{"compound": "Ca3Ag3AsP2", "space_group": "P-62m, #189", "method": "WC", "remark": "doubtful: it includes the strain energy of another functional's geometry", "energy of mixing from CaAgP and CaAgAs in the P-62m structure [meV/atom]": -1.044}